First-principles data

PBEsol predicts that InCdAg3Au4 (space group P-1) (P-1-type order, 67% pairs of dissimilar atoms) has a ρ of 14.11 g/cm3, an average nearest-neighbour interatomic distance of 2.886 Å, a unit-cell edge length a of 5.032 Å, a b-axis length of 7.722 Å and a c-axis lattice parameter of 8.768 Å.
PBEsol predicts that BeSiSb2 (space group Aem2) (remark: doubtful: the gap is so narrow that the bands may be crossed or inverted) has a calculated E_g of 0.09 eV.
HISS+SOC gives In8Rh4Ni2SrBa (space group P2/m) a DOS near E_F (about ±0.4 eV) of 0.401 states/eV per atom.
rVV10 gives Bi2SbGaS6 (space group R3m) a hole effective mass m_h* harmonically averaged over directions of 0.804 m_e.